DFT results

C26H12S8 [P-1, No. 2], at 2 gigapascals by DD-r2SCANH -> computed Eg (direct) 2.290 eV
Al4B2N2As3P [P1, No. 1] by B1WC -> computed Eg (direct) 1.035 eV, median energy of optical transitions 5.878 eV
Ca2NbN3 [C2/c, No. 15], biaxial ε∥ = -3%, (010) plane by HSE -> computed Eg (direct) 3.359 eV
Ag2Ta2Se5S [Cm, No. 8] by HSE (remark: doubtful) -> computed Eg (direct) 0.630 eV
α-B [R-3m] by HSE -> computed Eg (direct) 2.430 eV, hole effective mass (harmonic mean over directions) 0.270 m_0 [lab value: B (amorphous): smallest direct gap 2.08 eV (298 K, onset of direct absorption, tentative assignment, 0.37 um film, optical absorption); B (β-rhombohedral, R-3m): hole mass 1.8 m_e]
C6H3Cl3 [C2/c, No. 15], biaxial ε∥ = -2.4%, (001) plane by r2SCAN+D3(BJ) -> computed Eg (direct) 3.936 eV
MgAl10O16 [R3m, No. 160] by HSE -> computed Eg (direct) 6.716 eV
Na2HfF6 (sodium hexafluorohafnate) [Immm, No. 71] by r2SCAN+SOC -> computed Eg (direct) 7.054 eV
C8H18N2Se4 [C2/m, No. 12] by mBEEF -> computed Eg (direct) 2.043 eV
TlC4O2F2 [P-1, No. 2], +1.5% strain applied along the [010] axis by GGA-PBEsol -> computed Eg (direct) 3.065 eV
Y4S3O4 [Amm2, No. 38], at 4.5 gigapascals by r2SCAN50 -> computed Eg (direct) 5.945 eV
beta-krypton difluoride by optB88-vdW -> computed Eg (direct) 3.090 eV
Ga8TeSe4S3 [P3m1], -2.4% biaxial strain in the (0001) plane by GW (G0W0@r2SCAN) -> computed Eg (direct) 1.461 eV
Ga4P3F3 [Cm, No. 8] by HSE06@PBE -> computed Eg (direct) 2.895 eV
CH4N2O [Pnma], at 4 GPa by TASK -> computed Eg (direct) 6.518 eV
MgSn2ZnO4 [Imm2, No. 44] by AK13 -> computed Eg (direct) 2.728 eV